DFT results

We ran PET-MAD-S 1.6+D3(BJ) (machine-learned potential) on Sb2SeTe2 [C2/m] and found that its ΔE<sub>f</sub> is -0.18 eV/atom.
We ran mBJ on ordered K<sub>0.5</sub>Na<sub>0.5</sub>Ta<sub>0.5</sub>Nb<sub>0.5</sub>O<sub>3</sub> [R3m] and found that its electron effective mass m* is 0.69 m_e.
We ran DFT (PBE) on a neutral vacancy on the Ti sublattice in titanium monosilicide [Cmmm] (32 atoms/cell) and found that its mean radial shift ⟨Δr⟩ of the defect's first neighbours (negative if inward) is -0.061 Å and its greatest distance moved by any host atom is 0.144 Å.
When dichromium tritelluride [R-3] is calculated with DFT (PBEsol), the C13 is 33.32 GPa, the C33 is 70.07 GPa, the C44 is 41.12 GPa and the highest spin moment of any atom is 2.982 μ_B. Experiment gives Cr2Te3 (P-31c) an ordered moment of 2.1 μB (for Cr, neutron diffraction).